DFT results

Ta3W, (110)-oriented slab, ~9 Å thick
functional: TASK
computed electronic band gap: 0.0 eV

Pt2Pd7 (P-62m), (10-10) surface, 13.1 Å film
functional: vdW-DF-cx
computed electronic band gap: 0.0 eV

MgMnP (P4/nmm), (100) face, slab thickness = 9.3 Å
functional: HSEsol
computed electronic band gap: 0.0 eV

Sm2CN2O2 (P-3m1)
functional: DFT (r2SCAN)
computed electronic band gap: 0.5 eV

Ag2GaBS4 (I-4), (100) face, slab thickness = 11.0 Å
functional: hybrid DFT (HSE06)
computed electronic band gap: 2.1 eV

NiAlNO (P4/nmm)
functional: hybrid DFT (HSE06)
computed electronic band gap: 0.0 eV

Nb2W2O11 (R-3m)
functional: HSEsol
computed electronic band gap: 3.7 eV

TiTaNi2Si2 (Amm2), (010) surface, 7.9 Å film
functional: hybrid DFT (HSE06)
computed electronic band gap: 0.0 eV

YRhZn, (10-10)-oriented slab, ~12 Å thick, indexed on the ordered crystal's axes, outermost Rh replaced by Co
functional: DFT (r2SCAN)
computed electronic band gap: 0.0 eV

W2TiMoS8 (Pmm2)
functional: rev-vdW-DF2
computed electronic band gap: 0.0 eV

CdPbP2 (I-42d)
functional: LAK
computed electronic band gap: 0.0 eV

CuAl2-type Ta2Ni (I4/mcm), (100) face, slab thickness = 12.3 Å
functional: hybrid DFT (HSE06)
computed electronic band gap: 0.0 eV
experiment: bulk Ta2Ni (C16, I4/mcm): band gap = 0 eV (a metal, no gap)

MgZrNi2, (010) film, about 10 Å thick (on the ordered crystal's own axes), with In for the outermost Mg
functional: hybrid DFT (HSE06)
computed electronic band gap: 0.0 eV

Mg3TiRh4 (P4/mmm)
functional: MVS
computed electronic band gap: 0.0 eV

Zr4InGeN2 (P-6m2), (11-20) face, slab thickness = 8.1 Å
functional: HISS
computed electronic band gap: 0.0 eV

Ta3IrRh2 (P4/mmm), (101) surface, 11.0 Å film
functional: HISS
computed electronic band gap: 0.0 eV

BaMgPt2Al (I-4m2)
functional: DFT (LDA)
computed electronic band gap: 0.0 eV

Rh4Pt5Zn (P4/mmm), (101) surface, 10.8 Å film
functional: WC
computed electronic band gap: 0.0 eV

Ta2Ni3Ge (P63/mmc), (10-10) face, slab thickness = 12.6 Å
functional: HSE12
computed electronic band gap: 0.0 eV

Li2SrGeS4 (I-42m), (100) face, slab thickness = 9.8 Å
functional: hybrid DFT (HSE06)
computed electronic band gap: 3.6 eV
experiment: bulk Li2SrGeS4 (tetragonal, I-42m): band gap = 3.75 eV

TiTaW2 (Imm2), (010) face, slab thickness = 9.0 Å
functional: DFT (r2SCAN)
computed electronic band gap: 0.0 eV

Cs4TeHI (I4mm), (100) face, slab thickness = 14.1 Å
functional: DFT (PBEsol)
computed electronic band gap: 1.2 eV

Y2PtSi (Amm2), (010) face, slab thickness = 4.0 Å
functional: DFT (r2SCAN)
computed electronic band gap: 0.2 eV

Mo5Ag (P2/m)
functional: hybrid DFT (HSE06)
computed electronic band gap: 0.0 eV